{"compound": "rhombohedral IrMg2H7", "space_group": "R-3m", "method": "r2SCAN", "cohesive energy with SOC [eV/atom]": 2.99}